DFT results

Compound	Space group	Case	Method	Remark	Harmonic average of the effective mass of holes over crystal directions [mₑ]
scheelite-type MoSrO4	I41/a, no. 88	-	GLLB-SC	doubtful	3.323
CuC2N3	Cmcm	+2.4% shear strain between [001] and [100]	rev-vdW-DF2	doubtful	1.090